We ran r²SCAN on tetragonal Hf$_2$TaBi (P4/mmm) and found that its density of electronic states at ε$_F$ is 0.61 per eV per atom.